Calculated properties

Crystal; Functional; Remark; Result
*MoOF4 → *MoOF3 + *F over Mo(110); rev-vdW-DF2; it probably has a faster way to split; "TS Mo···F distance (bond cleavage) 2.42 Å; abs(ν_imag) at the TS, rigid slab 146 cm-1; q_Bader(ads) at the TS -2.38 e; zero-point energy correction to the forward activation energy -0.02 eV"
surface step MoF5* + SiCl3* → MoF4* + SiCl3F* on the silicon-terminated (112) face of tetragonal MoSi2; rev-vdW-DF2; "a lower path, on which other bonds change too, may exist; further bonds break past the saddle"; "TS Mo···F distance (bond cleavage) 2.87 Å; d(F–Si) at the transition state for the incipient bond 2.40 Å; abs(ν_imag) at the TS, rigid slab 64 cm-1; q_Bader(ads) at the TS -2.17 e; zero-point energy correction to the forward activation energy -0.02 eV"
dissociation of adsorbed Mo(NH2)F6 into adsorbed Mo(NH2)F5 and F on Mo/N-terminated β-Mo2N(001); rev-vdW-DF2; the program warned about an electronic state; "TS Mo···F distance (bond cleavage) 2.48 Å; abs(ν_imag) at the TS, rigid slab 98 cm-1; q_Bader(ads) at the TS -1.66 e; zero-point energy correction to the forward activation energy -0.07 eV"